Simulation summary

PBEsol predicts that hexagonal CaSrNI (space group P6_3mc, #186) has a minimum optical phonon frequency ω_min at the Γ point (imaginary modes negative) of 49.15 1/cm. PET-OMAD-S (machine-learned potential) predicts that monoclinic Zn4CuRh (space group C2/m, #12) has a minimum optical phonon frequency ω_min at the Γ point (imaginary modes negative) of 107.5 1/cm. LDA predicts that orthorhombic Fe2ReSi3 (space group Cmmm, #65) has a minimum optical phonon frequency ω_min at the Γ point (imaginary modes negative) of 99.07 1/cm. PBEsol gives monoclinic Cd4Cu2La3 (space group C2/m, #12) a minimum optical phonon frequency ω_min at the Γ point (imaginary modes negative) of 31.85 1/cm.